First-principles data

rubidium cerium bromide (RbCe₂Br₈) (space group No. 2) was studied in r2SCAN+U, where its saturation magnetization equals 0.028 T and its electron spin polarisation at εF equals 100 %. InSbS₄ (space group No. 10) was studied in r2SCAN+rVV10, where its average volume of indium atoms by Bader partitioning equals 14.8 Å³, its average volume of antimony atoms by Bader partitioning equals 15.2 Å³ and its average volume of sulfur atoms by Bader partitioning equals 27.1 Å³. Within r²SCAN, tantalum chromium boride (TaCr₂B₄) (space group No. 71) is found to have a nearest-neighbour spacing d(B–B) of 1.78 Å, a minimum Cr–B interatomic distance of 2.20 Å and a minimum Ta–B interatomic distance of 2.37 Å. Ca8Rh2Pt (space group Cm) was studied in r²SCAN, where its avg. Bader charge (Ca) equals 1.13 e, its avg. Bader charge (Rh) equals -3.16 e and its avg. Bader charge (Pt) equals -2.70 e. Within r²SCAN, iridium platinum boride (IrPtB) (space group No. 11) is found to have an average interband ε₂ between 800 and 2500 nm of 34. Within r²SCAN, SrLaIn intermetallic (space group No. 194) is found to have a L* of 79, an a* (CIELAB colour) of 0.00, a CIELAB b* of 7 and a CIELAB chroma C* of 7. barium silver silicide (BaAg₄Si₂) (space group No. 65) was studied in r²SCAN, where its Ba 5d PDOS at EF (states/eV/Ba atom) equals 0.59, its Ag 4d PDOS at EF (states/eV/Ag atom) equals 0.058 and its Si 3p PDOS at EF (states/eV/Si atom) equals 0.53. Within r²SCAN, ScNbC2 (space group P63/mmc) is found to have an electron occupation of the 3d subshell per scandium atom of 1.9, an electron occupation of the 4d subshell per niobium atom of 3.8, an electron occupation of the 2p subshell per carbon atom of 3.2 and a DOS-weighted average of E − EF over occupied C 2p states of -2.98 eV. Within r²SCAN, SrRhZnSi2 (space group I-4m2) is found to have an E_form of -0.6 eV per atom. sodium chloride (Na₃Cl) (space group No. 123) was studied in r2SCAN+rVV10, where its Cl 3p PDOS at EF (states/eV/Cl atom) equals 0.043. radium lead fluoride (RaPb₃F₈) (space group No. 139) was studied in r²SCAN, where its average volume of radium atoms by Bader partitioning equals 27.2 Å³, its average volume of lead atoms by Bader partitioning equals 21.3 Å³ and its average volume of fluorine atoms by Bader partitioning equals 15.5 Å³. titanium palladium carbide (Ti₂PdC) (space group No. 63) was studied in r²SCAN, where its absorption cross section per unit volume of a small sphere in water from 400 to 700 nm equals 14 μm²/μm³ and its absorption cross section per unit volume of a small sphere in water from 700 to 1350 nm equals 5.4 μm²/μm³. Within r²SCAN, strontium zirconium oxide (Sr₂ZrO₄) (space group No. 55) is found to have a bulk modulus B0 of 120 GPa. Ca₅Au₆In intermetallic (space group No. 71) was studied in r²SCAN, where its Im ε_inter at ħω = 3 eV equals 6.3 and its Im ε_inter at ħω = 5 eV equals 4.5. Within r²SCAN, ZrTi3Ir4 (space group P4/mmm) is found to have a N(EF) with SOC of 0.51 per eV per atom and a spin-orbit-corrected cohesive energy E_coh of 6.56 eV per atom. Y₆Pd₅Pt intermetallic (space group No. 65) was studied in r²SCAN, where its avg. Bader charge (Y) equals 1.67 e, its avg. Bader charge (Pd) equals -1.60 e and its avg. Bader charge (Pt) equals -2.03 e. Within r²SCAN, calcium lanthanum platinum germanide (CaLa₂Pt₄Ge₃) (space group No. 115) is found to have an Im ε_inter at ħω = 0.5 eV of 69, an Im ε_inter at ħω = 0.75 eV of 38, an Im ε_inter at ħω = 1 eV of 28, an Im ε_inter at ħω = 1.25 eV of 22, an Im ε_inter at ħω = 1.5 eV of 12 and an Im ε_inter at ħω = 2 eV of 12. Bi₃O₄F (space group No. 13) was studied in HSE06, where its theoretical direct gap Eg^dir equals 3.60 eV, its theoretical band gap including spin-orbit coupling equals 3.18 eV and its theoretical Eg^dir (with SOC) equals 3.43 eV. Within r2SCAN+rVV10, Ba₆In₂NF (space group No. 225) is found to have a density of electronic states at εF of 0.59 per eV per atom. Within r²SCAN, La2Cu2Ag3 (space group C2/m) is found to have an intraband plasma frequency of 3.68 eV, an rms band velocity at the Fermi level of 4.37 ×10⁵ m/s, an interconnect figure of merit ρλ of 17.0 ×10⁻¹⁶ Ω m², a lowest Drude plasma frequency of 3.03 eV, an ωp,max of 4.03 eV and a resistivity × MFP along the best axis of 14.3 ×10⁻¹⁶ Ω m². Within r²SCAN, strontium ruthenium antimonide (SrRu₂Sb₂) (space group No. 139) is found to have an Im ε_inter at ħω = 3 eV of 8.5 and an Im ε_inter at ħω = 5 eV of 6.7. Within r²SCAN, Hf₇As₂P₂ (space group No. 44) is found to have an Im ε_inter at ħω = 3 eV of 14 and an Im ε_inter at ħω = 5 eV of 9.4. Hf2W3Si4 (space group P21/c) was studied in r²SCAN, where its electron occupation of the 5d subshell per hafnium atom equals 3.2, its DOS-weighted average of E − EF over occupied Hf 5d states equals -3.44 eV, its electron occupation of the 5d subshell per tungsten atom equals 5.3, its DOS-weighted average of E − EF over occupied W 5d states equals -3.38 eV, its electron occupation of the 3p subshell per silicon atom equals 2.8 and its DOS-weighted average of E − EF over occupied Si 3p states equals -4.74 eV. Within r²SCAN, PdPt₆Zn intermetallic (space group No. 123) is found to have a product of resistivity and electron mean free path along the least favourable axis of 7.73 ×10⁻¹⁶ Ω m².